Bi3GaO6 [P21/c] was studied in DFT-r2SCAN, where its stiffness coefficient c44 equals 46.0 GPa, its stiffness coefficient c55 equals 66.7 GPa, its stiffness coefficient c66 equals 49.4 GPa, its stiffness coefficient c15 equals -9.0 GPa, its stiffness coefficient c25 equals -5.3 GPa and its stiffness coefficient c35 equals 23.4 GPa. Within DFT-r2SCAN, the Mössbauer hyperfine parameters of 189Os in LiNd2OsO6 [P21/c, monoclinic] is found to have a δ(Os) relative to the ¹⁸⁹Ir source of -0.22 mm/s. Within DFT-r2SCAN, Ca2MgPd5Ga2 [P4/mbm] is found to have a mean Ca Bader volume of 13.0 Å3, a mean Mg Bader volume of 6.5 Å3, a mean Pd Bader volume of 23.8 Å3 and a mean Ga Bader volume of 13.9 Å3. Ti2AgGa [P4/mmm, tetragonal] was studied in DFT-r2SCAN, where its minimum titanium–gallium bond distance d_min equals 2.77 Å and its distance between nearest silver atoms equals 2.86 Å. LiYSc4S8 [R3m, rhombohedral] was studied in DFT-r2SCAN, where its effective mass of conduction electrons within the a–b plane equals 0.71 m0 and its effective electron mass in the c direction equals 0.72 m0. Ba6As2NBr3 [C2/m, monoclinic] was studied in r2SCAN+rVV10, where its energy separation between the two highest valence bands equals 0.00 eV. Within DFT-r2SCAN, NbPtZn [Immm, orthorhombic] is found to have a stiffness coefficient c44 of 49.3 GPa, a stiffness coefficient c55 of 97.3 GPa and a stiffness coefficient c66 of 57.7 GPa. Within r2SCAN+U, NiAuF5 [C2/c] is found to have a cell volume per atom of 13.0 Å³ per atom. Within DFT-r2SCAN, Pd5InP [P4/mmm, tetragonal] is found to have an E_f of -0.60 eV per atom. Within r2SCAN+rVV10, Cs3RbNp2Te6 [C2/m, monoclinic] is found to have a net spin moment of 0.00 μB/atom. Within DFT-r2SCAN, YAl6Si18O2N30 [P1, triclinic] is found to have a net spin moment of 0.00 μB/atom. CsAgPdBr6 [P312, trigonal] was studied in DFT-HSE06, where its calculated bandgap equals 1.35 eV. Within DFT-r2SCAN, Sc4RuPd3 [P4/mmm, tetragonal] is found to have a CIELAB lightness of 73, an a* of 5, a b* coordinate in CIELAB colour space of 14 and a C* value in CIELAB color space of 15. Ca2Au2Hg3 [Cmmm] was studied in DFT-r2SCAN, where its ratio of absorption cross-section to particle volume for a small sphere suspended in water at wavelengths of 400 to 700 nm equals 22 μm²/μm³ and its ratio of absorption cross-section to particle volume for a small sphere suspended in water at wavelengths of 700 to 1350 nm equals 4.8 μm²/μm³. Within r2SCAN+rVV10, BiAlSe [P21/m, monoclinic] is found to have an electron effective mass along the b axis of 0.26 m0, an electron effective mass me* at 6° from a of 0.53 m0 and an effective mass of electrons at an angle of 6° to the normal of the ab plane of 4.7 m0. Au3GeBi [Imma, orthorhombic] was studied in DFT-r2SCAN, where its minimum gold–germanium bond distance d_min equals 2.50 Å and its minimum gold–bismuth bond distance d_min equals 3.09 Å. Within DFT-r2SCAN, Zr6PtGe2 [P-62m, hexagonal] is found to have a mean Bader charge on zirconium atoms of 1.07 e, a mean Bader charge on platinum atoms of -2.58 e and a mean Bader charge on germanium atoms of -1.92 e. Within DFT-r2SCAN, Fe3Co4Ge [P4/mmm] is found to have a real part of the dielectric function at 633 nm of -1.5 and an imaginary permittivity ε″ at 633 nm of 28. Rb4Ru2OCl10 [I4/mmm, tetragonal] was studied in r2SCAN+rVV10, where its DOS effective mass md* of the conduction band equals 23 m0, its effective density of states for electrons at T = 300 K equals 2.7e+21 cm⁻³, its energy separation between the two lowest conduction bands equals 0.00 eV, its effective hole mass equals 3.6 m0, its hole density-of-states effective mass equals 5.4 m0 and its effective density of states at the valence band edge at 300 K equals 3.1e+20 cm⁻³. TlZnPO4 [P21] was studied in DFT-r2SCAN, where its rate of change of the band gap with pressure equals -3.4 meV/GPa, its calculated V(dE_g/dV) equals 0.15 eV, its calculated aV (lowest direct gap) equals -1.84 eV and its bulk modulus −V(∂P/∂V) equals 45.7 GPa. TiGa2Al [I4/mmm, tetragonal] was studied in DFT-r2SCAN, where its CIELAB lightness equals 77, its a* equals 2, its b* coordinate in CIELAB colour space equals -3 and its C* value in CIELAB color space equals 4. Rh3Cu [C2/m, monoclinic] was studied in DFT-r2SCAN, where its bulk elastic modulus equals 247 GPa. BaPd6In12 [R-3m] was studied in DFT-r2SCAN, where its unscreened Drude plasma frequency ħω_p equals 3.58 eV, its lowest unscreened intraband plasma energy over electric-field directions equals 3.37 eV, its lowest plasmon frequency equals 10.91 eV, its LSPR quality factor −ε′/ε″ (λ = 633 nm) equals 0.62, its solar absorptance αs (opaque) equals 29 % and its visible light transmittance of a 10 nm film equals 22 %. Within DFT-r2SCAN, DyCuCd [P-62m, hexagonal] is found to have a cell volume per atom of 20.4 Å³ per atom. ScTe2 [Immm, orthorhombic] was studied in r2SCAN+rVV10, where its plasma energy ħω_p equals 4.02 eV, its √⟨v_F²⟩ equals 7.57 ×10⁵ m/s, its product of resistivity and mean free path equals 26.9 ×10⁻¹⁶ Ω m², its minimum plasma frequency equals 1.00 eV, its maximum plasma frequency equals 6.40 eV and its resistivity scaling figure of merit ρλ for the best axis equals 12.5 ×10⁻¹⁶ Ω m². Within r2SCAN+rVV10, USn2Cl8 [C2/m] is found to have a 3p-projected electron count per Cl site in the occupied bands of 5.3 and a centroid of the occupied Cl 3p PDOS (E_VBM = 0) of -3.20 eV. Within DFT-r2SCAN, the Mössbauer hyperfine parameters of 119Sn in CrSn2V3(PO4)6 [P1, triclinic] is found to have a ⟨δ⟩ relative to CaSnO3 or SnO2 of 4.02 mm/s. Within r2SCAN shifted to the HSE06 gap, gehlenite C2AS is found to have a direct-transition absorption onset at α = 1 × 10⁴ cm⁻¹ of 6.36 eV, a calculated absorption threshold measured from the band-gap energy of 0.27 eV, a direct-transition absorption onset at α = 10 × 10⁴ cm⁻¹ of 7.37 eV, an absorption coefficient at 589 nm from direct transitions of 0.00 per μm and a limiting efficiency of a 0.5-micrometre-thick solar cell based on the direct absorption spectrum of 0.0 %. Within r2SCAN+rVV10, Rb4Ce3BiTe8 [R-3m, rhombohedral] is found to have a 4p-projected electron count per Rb site in the occupied bands of 6.0, a centroid of the occupied Rb 4p PDOS (E_VBM = 0) of -11.63 eV, a 5d-projected electron count per Ce site in the occupied bands of 1.8, a 4f-projected electron count per Ce site in the occupied bands of 1.2, a centroid of the occupied Ce 4f PDOS (E_VBM = 0) of -0.16 eV and a 6s-projected electron count per Bi site in the occupied bands of 2.0. Sr3PtAu [Cmmm] was studied in DFT-r2SCAN, where its Sr 4d partial density of states at the Fermi level per eV per Sr atom equals 0.35, its Pt 5d partial density of states at the Fermi level per eV per Pt atom equals 0.045 and its Au 5d partial density of states at the Fermi level per eV per Au atom equals 0.021. Within DFT-r2SCAN, MgPtZn [P-6m2] is found to have a ρλ product along the least favorable axis of 19.2 ×10⁻¹⁶ Ω m². Within DFT-r2SCAN, CmSF [P4/nmm, tetragonal] is found to have a Cm–F nearest-neighbor distance of 2.53 Å and a Cm–S nearest-neighbor distance of 2.88 Å.